First-principles data

Calculations on an N atom (in C6H19HfN4; bonded to 2 H and N, and to Si of the surface) of the adsorbed product of the step O-Hf(NEtMe)3* + N2H4 → O-Hf(NEtMe)2(NHNH2)* + HNEtMe (earlier: Hf(NEtMe)4 binds at O-H and loses NEtMe as HNEtMe) on (101) surface of α-cristobalite SiO₂ with a single-silanol density of 4.9 nm⁻² (surface concentration Γ = 0.61 nm⁻²) with r2SCAN ΔSCF on r2SCAN+rVV10 geometries (remark: not checked against measurements; the product may have lower forms) yield a N 1s XPS chemical shift referenced to the N atom bonded to N and 2 H in the free N₂H₄ molecule of 0.62 eV, an initial-state contribution to the N 1s core-level shift relative to N bonded to 2 H and N in gas-phase N₂H₄ of 2.33 eV and a core-hole screening contribution to the N 1s binding energy shift with respect to N bound to 2 H and another N in gaseous N₂H₄ of -1.71 eV.